Calculated properties

| Compound | Space group | System | Functional | Remark | ¹⁷⁷Hf isotropic hyperfine parameter a_iso [MHz] | ¹⁷⁷Hf anisotropic hyperfine parameter b (A∥ = a + 2b) [MHz] |
|---|---|---|---|---|---|---|
| monoclinic HfO2 | P21/c | Mg on Hf's site next to S on O's site, charge -1, spin 1/2, on the O site with 3 Hf at a mean 2.08 Å, about C1 symmetry, nucleus: Hf with 6 O at 2.04 to 2.23 Å and 1 S at 2.75 Å, 2.75 Å from the atom with the most spin | PBEsol on HSE06 geometries | this charge is never the stable one; the isotropic part lacks core polarization | 27.3 | 5.64 |